Computed values

At the r2SCAN+rVV10 level, a surface W atom (bonded to 10 W, and to 2 C and O of the adsorbate; 0.1 Å above the adsorbate-free surface's top heavy atom) beside the adsorbed product of the step CCTBA → CO* + C11H10Co2O5* (CCTBA dissociates at its Co-C bond) on clean (110) surface of tungsten (at a coverage of 0.88/nm²) (remark: the product may have lower forms) shows a shortest W–W bond of 2.71 Å, a longest W–W bond of 3.29 Å, a closest W–C contact distance to the adsorbate of 2.20 Å, a distance from W to its farthest bonded C neighbour in the adsorbate of 2.24 Å and a W–O bond length to the adsorbate of 2.31 Å.